Simulation summary

At the rev-vdW-DF2 on r2SCAN+rVV10 geometries level, one Ar atom in GeO2 (amorphous) (site of lowest insertion energy in one supercell, nearest atom of the unperturbed glass 3.15 Å from its center, tightest contact Ar–O 3.17 Å) (remark: not checked against measurements; a learned potential made the glass) shows a solution energy (from the free gas, negative if bound) of -0.21 eV. At the r2SCAN on r2SCAN+rVV10 geometries level, a surface Al atom (bonded to 5 O, and to F of the adsorbate; 1.6 Å below the adsorbate-free surface's top heavy atom) beside reacted HF (split into F (on Al) and H (on O)) on hydroxylated α-Al2O3(1-102) (4.1 terminal OH/nm², 4.1 bridging OH/nm²) (coverage 0.82 × 10¹⁴ cm⁻²) (remark: other products may be lower) shows a Bader charge of Al (ground state) of 2.52 e and a Bader charge of Al (with the core hole, counting its charge) of 2.99 e. At the HSE06 on r2SCAN geometries level, an O atom (bonded to 3 Ga; 2.62 Å from the defect) at an O vacancy (charge 0; the missing O was bonded to 3 Ga; nearest metals Ga at 1.4 Å, Ga at 1.8 Å, Ga at 2.2 Å, Ga at 2.8 Å and Ga at 3.0 Å) in a-Ga2O3 (remark: such values missed their lab check; a learned potential made the glass) shows a quadrupole coupling C_Q of ¹⁷O of 5.79 MHz. According to r2SCAN meta-GGA, Ru on Ti's site in rutile TiO2 (P42/mnm) (net spin 2 μB at charge +2 and 3 μB at charge +1) (remark: depends on the cell's size; from an extrapolated curve; such barriers missed their lab check, and real ones can be far lower) has a Marcus capture barrier (electron capture at charge +2) of 1.00 eV. According to r2SCAN on r2SCAN+rVV10 geometries, a freestanding (100)-oriented nonpolar Pbcn Hf0.5Zr0.5O2 thin film with a thickness of 6 cation layers (bare slab with cations ordered in alternating Hf and Zr planes, Miller indices for a 4.9 × 5.7 × 5.2 Å cell) (remark: not checked against measurements; it may have no barrier to the lower form; only metastable) has a surface energy (mean of both faces) of 2.0 J/m², an energy relative to the bulk monoclinic (P21/c) phase of 735.3 meV per cation and a magnitude of the difference between its faces' vacuum levels of 0.00 eV. At the transition-state theory with Eckart tunneling on ωB97M-V//ωB97X-D3(BJ) level, gas-phase ligand exchange between SiBr2(CH3)2 and Al(CH3)3 to form SiBr(CH3)3 and Al(CH3)2Br (remark: not checked against measurements) shows a log10 of the reaction probability per collision (100 °C, high-pressure limit) of -19.0, a log10 of the reaction probability per collision (200 °C, high-pressure limit) of -16.3, a log10 of the reaction probability per collision (300 °C, high-pressure limit) of -14.6 and a log10 of the reaction probability per collision (400 °C, high-pressure limit) of -13.3. According to ωB97X-D3(BJ), the post-reactive complex in the gas-phase abstraction reaction of Ga(C2H5)3 with NH2 to give Ga(C2H4)(C2H5)2 and NH3 (S = 1/2) has an entropy at 298 K and 1 bar relative to the separated reactants of -135.0 J/(mol K), a Ga-N distance (additional bond between the two reactants) of 2.16 Å, a Ga-N Mayer bond order (additional bond between the two reactants) of 0.42, a total Hirshfeld charge on the first reactant's atoms of -0.11 e and a net spin population on the first reactant's atoms of 0.98. At the HSE06 on r2SCAN+rVV10 geometries level, wurtzite AlN with Mg on 8.33% of the cation sites and Zr on 8.33% of the cation sites ((0001) film at +1% biaxial strain, one quasi-random Al40Mg4Zr4N48 cell, lowest unconstrained path found for polarization reversal in 48 formula units) (remark: not checked against measurements) shows a switching barrier of 72.9 meV per formula unit. At the PBEsol on r2SCAN geometries level, In interstitial in a-Ni50Ta50 (largest-void insertion with ionic relaxation, mean of the per-site values) (remark: the same calculation in r2SCAN missed its lab check; a learned potential made the glass; single hops understate the barrier to diffusion) shows a barrier of the easiest single hop of 1.82 eV. According to DD-PBE0 on HSE06 geometries, F on C's site next to vanadium (V, which isn't a vacancy) on Si's site in 4H-SiC (P63mc) (4H polytype, charge +3, spin 1/2, on the quasi-cubic site of C and the quasi-cubic site of Si, about C1 symmetry, nucleus: Si with 4 C at 1.86 to 1.90 Å, 3.23 Å from the atom with the most spin) has a net spin on the atom (in its Voronoi cell) of 0.005 electrons. At the r2SCAN ΔSCF on r2SCAN+rVV10 geometries level, a Br atom (bonded to Si) of intact adsorbed SiBr4 on (0001) face of ruthenium with 25% of its hcp hollows filled by oxygen in a 2×2 superstructure (coverage 0.99 × 10¹⁴ cm⁻²) (remark: not checked against measurements; at best metastable, as a reacted form is lower) shows a core-level Br 3d5/2 binding-energy shift (relative to Br bonded to Si in gaseous SiBr4, after adding the adsorbate-free surface's work function) of -1.96 eV, an initial-state part of the Br 3d5/2 shift (relative to Br bonded to Si in gaseous SiBr4, after adding the adsorbate-free surface's work function) of 0.25 eV and a final-state (screening) part of the Br 3d5/2 shift (relative to Br bonded to Si in gaseous SiBr4, after adding the adsorbate-free surface's work function) of -2.21 eV. At the HSE06-D3(BJ)//r2SCAN+rVV10 level, the reaction Al(N2H4)2* + 3 F* → AlF3(N2H4)2(g) at the added Al atom (originally bonded to 5 F) on α-AlF3(01-12) with one extra AlF3 formula unit (A = 1.92 nm² per surface cell) (remark: not checked against measurements; a state may be metastable) shows a desorption energy of the etch product of 4.31 eV. According to DD-PBE0 on r2SCAN geometries, an interstitial Ti in OSG (SiCOH) (a quarter of bridging linkages CH2) (for q = 0, averaged over cells with only the lowest-energy site of each counted) (remark: not checked against measurements; the glass is a bond-switching model) has a solution energy (against a free Ti atom) of -2.17 eV. According to r2SCAN ΔSCF on HSE06 geometries, a Hf atom (bonded to 5 O at 1.97 to 2.09 Å; 3.8 Å from the defect's centre; 1.5 Å into the orthorhombic Hf0.5Zr0.5O2 from the interface) at an O vacancy with added N (charge +5; 1.0 Å into the amorphous SiO2 from the interface) in a stack of o-Hf0.5Zr0.5O2(100)/a-SiO2 heterostructure (remark: atoms' shifts narrowly missed their lab check; one small model of the interface; the alloy is an ordered stand-in; includes a wider rearrangement of the stack; atoms move off their sites; the passivant doesn't stay bonded at the defect; the frozen core made Hf's shifts 21% too large in test molecules) has a core-level Hf 4f binding-energy shift (relative to the same atom without the defect) of 1.09 eV. At the DFT (PBEsol) level, a single nickel adatom at the B-type step edge, with its triangular microfacet, on rhodium (111) (remark: the same calculation in r2SCAN+rVV10 missed its lab check on metal adatoms) shows an adsorption energy at the step's foot, from the free atom (negative if bound) of -5.109 eV. At the HSE06-D3(BJ)//r2SCAN+rVV10 level, the reaction C(CH3)3* → H* + CH2C(CH3)2(g) (β-hydride elimination; the group's β H atom goes to a surface Ga atom that is two bonds from its site) at the two atoms of one dimer (Ga-C(CH3)3 and bare As) on otherwise clean c(4×4)α-reconstructed GaAs(001) (dimer at the centre of its block, simulation cell of 1.28 nm²) (remark: not checked against measurements; its electronic state is in doubt) shows an activation barrier of 1.86 eV. According to DD-RSH-CAM, Ti on Ge's site in GeSi3 (P-4m2) (an ordered alloy) (remark: this method missed its lab check) has a highest stable charge of 0.00 e and a lowest stable charge of -1 e. According to HSE06 on r2SCAN geometries, an O atom (bonded to 2 Ga and 1 Zn; 2.51 Å from the defect) at interstitial H (charge -1; as H on metal; nearest metals Zn at 1.7 Å, Ga at 1.7 Å, Zn at 2.5 Å, Ga at 2.9 Å and Ga at 3.1 Å) in a-GaZnO (Ga:Zn = 5:1) (remark: such values missed their lab check; a learned potential made the glass; usually not the lowest form at this charge) has a quadrupole coupling C_Q of ¹⁷O of 4.86 MHz. At the RPBE ΔSCF on r2SCAN+rVV10 geometries level, a Cl atom (in Cl3Si; bonded to Si, and to Cu of the surface; one of 2 alike) of reacted SiCl4 (split into Cl3Si (on Cu) and Cl (on Cu)) on bare Cu(100) (coverage 0.99 per nm²) (remark: not checked against measurements; other products may be lower) shows a core-level Cl 2p3/2 binding-energy shift (relative to Cl bonded to Si in gaseous SiCl4, after adding the adsorbate-free surface's work function) of -3.01 eV. According to r2SCAN + transition-state theory, interstitial H in amorphous InGaZnO4 (cooled at 270 K/ps) (168-atom sample no. 7) (remark: a learned potential made the glass; the activation energy is too high, to judge by measurements) has an activation energy of the defect's diffusivity (charge +1, 100 to 400 °C) of 1.08 eV and a log10 of the diffusivity's Arrhenius prefactor in cm²/s (charge +1, 100 to 400 °C) of -1.6. At the rev-vdW-DF2 level, solid Cr(C10H9)2 (C10H9 has SMILES Cc1cc2cccc[c-]2c1) (molecular crystal, SG P21/c, 2 f.u./primitive cell) shows a mean Cr-C bond length of 2.280 Å, a shortest intermolecular C-H contact of 2.60 Å, a shortest intermolecular H-H contact of 2.28 Å and a shortest intermolecular C-C contact of 3.44 Å. At the ωB97X-D3(BJ) level, the encounter complex for gas-phase conversion of MoH3Cl and AlH3 into MoH4 and AlH2Cl by ligand exchange (spin triplet) shows a net spin population on the first reactant's atoms of 1.92. According to LAK on r2SCAN geometries, a Zn atom (bonded to 4 O at 1.93 to 1.98 Å) in amorphous indium gallium zinc oxide with an atomic ratio of In:Ga:Zn = 1:3:6 (defect-free, melt-quenched sample 6) (remark: such values missed their lab check; a learned potential made the glass) has a quadrupole coupling C_Q of ⁶⁷Zn of -15.9 MHz. According to r2SCAN meta-GGA, Li on Ga's site next to Sc on Ga's site in wurtzite GaN (P63mc) (charge -2, Cs symmetry, local vibrational mode: the 7th highest of 9, in a phonon gap) (remark: its lab check passed, but had no case like this) has an isotope shift of the harmonic wavenumber (⁶Li in place of ⁷Li at the defect's Li) of 6.9 cm-1. According to ωB97X-D3(BJ), gaseous Ir(OH)4F2 has a dipole moment of 1.26 D. According to B3LYP-D4/C-PCM, the fourth transition state in the aqueous cleavage of the Hf-O bond of Hf(OH)2F-OHf(OH)3 (a cluster model of HfO2) by H2O2 (keeping its O-O bond) (3 further explicit waters, etchant at 1 mol/L, a path on which the metal first binds the new group; at this point: Hf-O breaks) has a Hf-O distance (bond to the leaving group) of 3.160 Å and a magnitude of the imaginary frequency of 106 cm-1. According to r2SCAN molecular dynamics, the recoil ejection of HfS from the surface of monoclinic HfO2(-111):S (5.3 S per nm² in place of O, initially bare) (Hf at z_top − 1.44 Å (z_top = highest atom), HfS kicked as one unit along the outward normal with its shared ligands, bonded to the surface via 3 Hf-O, 2 Hf-S and 1 S-Hf, A = 1.31 nm², T = 0 K, 19.02 eV recoil, single trajectory, fragment = kicked atoms + ligands that went with them − any that came off) (remark: may be off, as the trajectory didn't conserve energy well) has a kinetic energy of the departing fragment along the normal (at 13.92 fs) of 17.11 eV, a kinetic energy of the departing fragment along the normal (at 25.35 fs) of 14.85 eV, a kinetic energy of the departing fragment along the normal (at 39.99 fs) of 12.64 eV, a kinetic energy of the departing fragment along the normal (at 56.08 fs) of 10.73 eV, a kinetic energy of the departing fragment along the normal (at 72.29 fs) of 9.05 eV and a kinetic energy of the departing fragment along the normal (at 90.06 fs) of 7.37 eV. At the r2SCAN meta-GGA level, a one-layer AlInSeTe2 sheet isostructural with α-In2Se3, atomic layers Te-Al-Se-In-Te counted from the bottom (reversed form (fourfold metal on top), relaxed cell, vs. polar form with fourfold metal at bottom) (remark: not checked against measurements) shows an energy relative to the polar form of 285.21 meV per 5-atom cell. According to rev-vdW-DF2, cleavage of Si2H6* into SiH3SiH2* + H* on a NiSi2(111) slab terminated by Si and pre-covered by 1.7 PF3 per nm² (lateral cell area: 1.15 nm²) (remark: this method missed its lab check on clean surfaces' barriers; an adsorbed state may be short-lived) has a reverse activation barrier from the separately adsorbed products of 1.39 eV. According to ωB97M-V/SMD//B3LYP-D4, transition state 1 in the aqueous-phase Si–N scission of the SiCN model cluster Si(OH)3-N(CH3)SiH3 by HF (3 further explicit waters, etchant at 1 mol/L, associative path; at this point: Si-F forms) has a Si-N Wiberg bond order (bond to the leaving group) of 0.50, an intrinsic atomic orbital charge on the central Si of 1.87 e, an intrinsic atomic orbital charge on the leaving N of -0.79 e and a Si-F Wiberg bond order (forming bond) of 0.16. According to r2SCAN+rVV10, the reaction Cr* + 3 F* + SiCl4(g) → Cr vacancy + CrF2Cl(g) + SiFCl3(g) at a top Cr atom (originally bonded to 5 F) on (01-12) CrF3 at the fivefold site (A = 1.27 nm² per surface cell) (remark: this method missed its lab check on which materials etch; includes a rearrangement of the surface) has an overall reaction energy per atom removed of 5.55 eV. According to rev-vdW-DF2//r2SCAN+rVV10, the etch step (*Si)(*SiH)2SiH + F(g) → (*Si)(*SiH)2Si• + HF(g) (F• taking H) on Si(110), with one H on each top Si atom (1.25 nm² cell) (remark: not checked against measurements) has a reaction energy (from the separated reactants to the separated products) of -2.74 eV, a reaction energy (from the separated reactants to the adsorbed products, before desorption) of -2.94 eV and a desorption energy of the gaseous product of 0.21 eV.